Computed values

LAK on r²SCAN geometries gives a Ga atom (bonded to 4 O; 2.35 Å from the defect) at interstitial H (charge +1; as a hydroxyl; nearest metals Ga at 2.3 Å, Ga at 2.5 Å, Ga at 2.5 Å, Ga at 2.7 Å and Zn at 2.8 Å) in amorphous Ga-Zn oxide (Ga:Zn = 2:1) (remark: such values missed their lab check; a learned potential made the glass; includes a lasting rearrangement of the glass) a ⁷¹Ga quadrupolar coupling constant C_Q of -15.8 MHz.

HSE06 on r²SCAN geometries predicts that a Ga atom (bonded to 4 O at 1.81 to 1.86 Å) (the highest in coupling of 3 such) in amorphous gallium zinc oxide with an atomic Ga:Zn ratio of 5:1 (sample 8, generated by quenching, no defect introduced) (remark: such values missed their lab check; a learned potential made the glass) has a ⁷¹Ga quadrupolar coupling constant C_Q of 10.9 MHz.

LAK on r²SCAN geometries predicts that a Ga atom (bonded to 4 O; 3.42 Å from the defect) at interstitial H (charge +1; as a hydroxyl; nearest metals Ga at 2.5 Å, Ga at 2.6 Å, In at 2.8 Å, Ga at 2.8 Å and In at 2.9 Å) in amorphous In-Ga oxide (In:Ga = 1:5) (remark: such values missed their lab check; a learned potential made the glass) has a ⁷¹Ga quadrupolar coupling constant C_Q of -11.7 MHz.

HSE06 on r²SCAN geometries gives a Ga atom (bonded to 4 O; 2.54 Å from the defect) at interstitial H (charge -1; as a hydroxyl; nearest metals Ga at 2.5 Å, Zn at 2.5 Å, Ga at 2.5 Å, Ga at 2.5 Å and Ga at 2.7 Å) in a-In–Ga–Zn–O with cation ratio In:Ga:Zn = 1:4:1 (remark: such values missed their lab check; a learned potential made the glass; metals trap two of the electrons, and in HSE06 such forms are almost never as stable as charge +1; includes a lasting rearrangement of the glass) a ⁷¹Ga quadrupolar coupling constant C_Q of 14.6 MHz.

r²SCAN gives a Ga atom (bonded to 5 O at 1.88 to 2.01 Å) in amorphous Ga2O3 (defect-free, quenched sample 6) (remark: such values missed their lab check; a learned potential made the glass) a ⁷¹Ga quadrupolar coupling constant C_Q of 4.5 MHz and a η (EFG) of 0.24.

HSE06 on r²SCAN geometries predicts that a Ga atom (bonded to 4 O; to 5 O without the defect; 2.19 Å from the defect) at an O vacancy (charge +2; the missing O was bonded to 1 In and 2 Ga; nearest metals In at 2.1 Å, Ga at 2.2 Å, Ga at 2.4 Å, Ga at 3.0 Å and Ga at 3.7 Å) in amorphous indium gallium oxide with an atomic In:Ga ratio of 1:2 (remark: such values missed their lab check; a learned potential made the glass; includes a lasting rearrangement of the glass) has a ⁷¹Ga quadrupolar coupling constant C_Q of 26.6 MHz.